Calculated properties

With ωB97M-V//ωB97X-D3(BJ), we obtain for the gas-phase dissociation HfF2(NMe2)⁻ → HfF(NMe2)⁻ + F (remark: not checked against measurements) a reaction energy for dissociation at 0 K of 7.10 eV.
With DLPNO-CCSD(T)/CBS//B3LYP-D4 plus ωB97M-V/SMD solvation, we obtain for the aqueous cleavage of the Si-C bond of Si(OH)3-CH=CH2 (a cluster model of a low-k film, as made or after a plasma) by HF (3 additional explicit water molecules, 1 M etchant, associative mechanism) (remark: this method missed its lab check) a relative Gibbs energy of the pre-reactive complex (25 °C, separated reactants as zero) of 24.7 kJ mol⁻¹, a Gibbs free energy difference ΔG at 25 °C of transition state 1 (Si-F formation accompanied by H transfer) with respect to the sum of the isolated reactants of 68.3 kJ mol⁻¹, a Gibbs free energy of the intermediate (adduct) relative to the separated reactants at 25 °C of 64.4 kJ mol⁻¹, a ΔG_TS2 relative to the free reactants (Si-C breaking with H transfer, T = 25 °C) of 143.9 kJ mol⁻¹ and a G_rel of the product complex (25 °C, reference: infinitely separated reactants) of -101.5 kJ mol⁻¹.